HSE06 gives LiSbF6 in R-3 a calculated bandgap of 7.76 eV.
r²SCAN predicts that C1 O3 Sr1 in P2_13 has a formation enthalpy of -2.38 eV atom⁻¹. When C1 O3 Sr1 (Pnma) is measured, the formation enthalpy is -290 kcal/mol (298 K).
r²SCAN predicts that CoNiPd2 in I4/mmm has a volume per atom of 13.0 Å3/atom.
HSE06 gives Cl3 Cu3 Hg2 S2 in C2/m a calculated bandgap of 1.91 eV.
HSE06 predicts that Cr1 O3 Sc1 in R3c has a calculated bandgap of 4.62 eV.
r2SCAN+rVV10 gives Co2SiSe4 in I-4 a volume per atom of 22.0 Å3/atom.
r2SCAN+rVV10 predicts that H1 Nd1 O2 in P2_1 (remark: 4f levels left out) has a calculated direct band gap of 4.62 eV.
r²SCAN predicts that As1 Cr1 N1 Th1 in P4/nmm has a magnetic moment of 0.00 Bohr magnetons per atom.